First-principles data

The reaction O-H* + MoO2Cl2 → O-MoO2Cl* + HCl at a full inhibitor layer of acetic acid (bound by AcOH + OH* → C2H3O2* + H2O; 5.4 per nm²), less one molecule per cell, on amorphous Al2O3 film surface with an areal OH density of 7.2/nm² (1.11 nm² cell) was studied in HSE06-D3(BJ)//r²SCAN+rVV10 (remark: not checked against measurements; one patch of a glass that a learned potential made; the reference layer relaxed to a lower form; the slab has a lower form), where its transition-state energy relative to the separated reactants equals 0.12 eV, its Ea from the adsorbed state equals 1.35 eV, its ΔE, separated reactants → adsorbed products equals -0.42 eV and its ΔEr for non-interacting reactants going to non-interacting products equals -0.03 eV.
the aqueous reaction CH3C(O)OOH + Si(OH)2(GeH3)2 → CH3COOH + Si(OH)2(GeH3)(OGeH3) (undissociated molecules at 1 mol/L in pure water, no explicit solvent) was studied in DLPNO-CCSD(T)/CBS//B3LYP-D4 plus ωB97M-V/SMD solvation (remark: checked against only a few measurements), where its ΔG_rxn at 25 °C equals -477.5 kJ mol⁻¹.
Within ωB97M-V without VV10//ωB97X-D3(BJ), gaseous Pt(CO)2(PH3) (name: dicarbonyl(phosphine)platinum) (remark: not checked against measurements) is found to have an average static electronic dipole polarizability of 14.4 Å3.
the gas-phase reaction AlCl2(OAc) → AlCl2 + OAc was studied in PBE0-D3(BJ) (remark: not checked against measurements), where its bond strength as the dissociation enthalpy at T = 298 K equals 546.6 kJ mol⁻¹ and its entropy change of the reaction at 298 K and 1 bar equals 192 J/(mol K).
Within DFT (PBEsol), perovskite PbTiO3 ((001) film at +1% biaxial strain, space group Amm2, pseudocubic axes a ≤ b, single domain at 0 K and fixed strain) (remark: the same calculation in r2SCAN+rVV10 missed its lab check; the cell is polar, so this may be a frozen ferroelectric's response) is found to have a smallest principal value of the zero-frequency dielectric tensor of 29.2, a middle eigenvalue of the static dielectric tensor of 172 and a static relative permittivity εr (maximum principal value) of 401.
the EI fragmentation of gaseous Ag(PH3) to Ag⁺ (Ag(PH3) + e⁻ → Ag⁺ + PH3 + 2e⁻) was studied in r²SCAN-D4//ωB97X-D3(BJ) (remark: not checked against measurements), where its Eth (thermochemical, 0 K) equals 8.11 eV.
Within LC-ωPBE-D3(BJ)/SMD//B3LYP-D4, the aqueous cleavage of the Ge-S bond of Ge(OH)3-SGeH3 (a cluster model of sulfur-passivated germanium) by H2O2 (keeping its O-O bond) (3 further explicit waters, etchant at 1 mol/L, associative path) (remark: this method missed its lab check; the change with temperature is unreliable) is found to have a log10 of the Eyring rate constant per bond (s⁻¹) at 80 °C and 1 M etchant of -4.4.
Within HSE06 on r²SCAN+rVV10 geometries, polar orthorhombic (Pca21) Hf0.5Zr0.5O2 with Al on 12.5% of the cation sites, Ti on 6.25% of the cation sites and compensating vacancies on 3.12% of the O sites (stress-free, one quasi-random Hf13Zr13Al4Ti2O62 cell) (remark: not checked against measurements; a more distorted form of the stress-free polar phase is lower) is found to have a computed band-gap energy (counting any defect levels) of 4.46 eV.
Within RPBE on r²SCAN+rVV10 geometries, one yttrium atom on a suspended hexagonal BN single layer containing a double vacancy (remark: not checked against measurements; leaving the opening costs more) is found to have a penetration barrier through the sheet from the landing site of 2.19 eV.
the reaction cyclo[C(CH3)(SiH2)CHCHCHCH]* → cyclo[C(CH3)(SiH)CHCHCHCH]* + H* on Si-terminated PtSi(011) (axes b < a < c) was studied in r²SCAN+rVV10//rev-vdW-DF2 (remark: not checked against measurements), where its reaction energy E_rxn, non-interacting separate adsorbates equals -0.28 eV.
A C atom (bonded to 2 H and C, and to 2 Ru of the surface; one of 2 alike) of intact adsorbed (2,4-dimethylpentadienyl)(ethylcyclopentadienyl)ruthenium on bare RuAl(110) surface (coverage 1.00 per nm²) was studied in r²SCAN ΔSCF on r²SCAN+rVV10 geometries (remark: its lab check passed, but had no case like this; partly dissociated, with a bond stretched by over 18%), where its Fermi-referenced C 1s XPS binding energy calibrated to a single measured peak equals 284.14 eV.
Within B3LYP-D4/C-PCM, the Si–N bond-breaking reaction between HF and Si(OH)2-NH in the Si3N4 model ring Si(OH)2NH(SiH2NH) under aqueous conditions (3 further explicit waters, etchant at 1 mol/L, direct path with no adduct) (remark: this method missed its lab check; ωB97M-V's Si-N barriers are far below those from measured etch rates) is found to have a Gibbs energy change at 25 °C on going from the structure at the foot of the ωB97M-V barrier to the one at its top of 52.8 kJ mol⁻¹.